{"compound": "HfZrO4", "space_group": "Pc", "system": "Rh on Hf's site, polar orthorhombic phase, Hf and Zr in alternate (001) planes, charge +1, spin 1, about C1 symmetry, nucleus: Hf with 7 O at 2.02 to 2.40 Å, 3.43 Å from the atom with the most spin", "method": "DD-PBE0 on HSE06 geometries", "net spin on the atom (in its Voronoi cell) [electrons]": 0.001}
{"compound": "monoclinic ZrO2", "space_group": "#14", "system": "C atom occupying an O lattice site adjacent to a Cl atom occupying an O lattice site (CO–ClO), in its lowest form at each charge", "method": "DFT-HSE06", "remark": "not checked against measurements", "transition level above valence band (-1/-2) [eV]": 5.21, "pressure coefficient of the transition level's height above the valence band (-1/-2) [meV/GPa]": -43, "pressure coefficient of the transition level's depth below the conduction band (-1/-2) [meV/GPa]": 39}